Computed values

r2SCAN predicts that H diffusion along the Cu(111)/Ti(0001) coincidence interface (near-coincidence match 4:3, rotated through 30°, Ti layer strained in plane by -0.6% and -0.6%) (remark: this method missed its lab check; an idealized interface; the defect probably lies lower away from the interface) has a segregation energy from its most stable site in bulk Cu (negative if bound) of -0.71 eV.

PBEsol gives Mg solute at the Σ13(431)[-111] symmetric tilt grain boundary of fcc Cu (with 1.02 solute atoms per square nanometre) (remark: the same calculation in r2SCAN missed its lab check) a segregation energy from its most stable site in bulk Cu (negative if bound) (most stable site) of -0.79 eV.